Simulation summary

Within r2SCAN meta-GGA, the Sb_Ge-Oᵢ associate in diamond-cubic germanium (Fd3̄m) (+1 charge state, lattice parameters fixed at experimental values) is found to have a Bader charge of one Ge atom 3.7 Å from the defect center of 0.02 e, a Bader charge of one Ge atom 3.8 Å from the defect center of -0.01 e, a Bader charge of one Ge atom 3.9 Å from the defect center of 0.02 e, a Bader charge of one Ge atom 4.0 Å from the defect center of -0.01 e, a Bader charge of one Ge atom 4.2 Å from the defect center of 0.02 e and a Bader charge of one Ge atom 4.4 Å from the defect center of 0.01 e.
Within r2SCAN meta-GGA, Ge_Rh in orthorhombic rhodium silicide (RhSi) (Pnma) is found to have a Bader charge on Ge of 0.04 e, a magnetic moment on the Ge atom of 0 μ_B, a relaxation volume ΔV_rel of 5.3 Å3, a d_min(Ge-Si) of 2.53 Å and a d_min(Ge-Rh) of 2.75 Å.